Computed values

r²SCAN+rVV10 predicts that the reaction SiH2Cl2(g) → SiH2Cl* + Cl* (dissociative adsorption) at the two atoms of one dimer (bare Si and bare Si) on H-terminated Si(001)-(2×1) except at the reaction site (2.36 nm² surface cell) (remark: this method missed its lab check on barriers) has an activation barrier (from the adsorbed state) of 0.05 eV, a transition-state energy (relative to the separated reactants) of -0.34 eV, a reverse barrier of 2.07 eV and an overall barrier (largest rise from any state to a later one) of 0.05 eV. rev-vdW-DF2//r²SCAN+rVV10 gives the reaction EtSH → SEt* + H* (by S-H scission, opening one of the surface's Si-O bonds; EtSH = ethanethiol) on a-SiO2 (4.1 OH/nm²) (1.45 nm² supercell) (remark: r2SCAN+rVV10 missed its lab check on barriers; a lower path may exist; one patch of a glass that a learned potential made; the slab has a lower form) an activation barrier (from the adsorbed state) of 1.72 eV and a transition-state energy (relative to the separated reactants) of 0.92 eV.